DFT (r2SCAN) predicts that an In atom (bonded to 5 O; 3.12 Å from the defect) at an O vacancy (charge +2; the missing O was bonded to 1 In, 1 Ga and 1 Zn; nearest metals In at 2.5 Å, Zn at 2.7 Å, Ga at 2.8 Å, Zn at 3.0 Å and In at 3.1 Å) in reduced-density amorphous InGaZnO4 (ρ = 5.24 g cm⁻³) (remark: such values missed their lab check, which had only other elements; a learned potential made the glass) has a ¹¹⁵In C_Q of 174 MHz and an electric field gradient asymmetry parameter of 0.78.